Computed values

amorphous InGaZnO4 (cooled at 3 K/ps), O atom (bonded to 1 In and 2 Ga; 2.82 Å from the defect) at an O vacancy holding one H (charge +1; as H on metal; the missing O was bonded to 3 In and 1 Zn; nearest metals In at 2.1 Å, In at 2.1 Å, In at 2.5 Å, Zn at 2.7 Å and Ga at 3.1 Å) by HSE06 on r2SCAN geometries (remark: such values missed their lab check; a learned potential made the glass) → ¹⁷O quadrupole coupling C_Q (eQV_zz/h) 5.91 MHz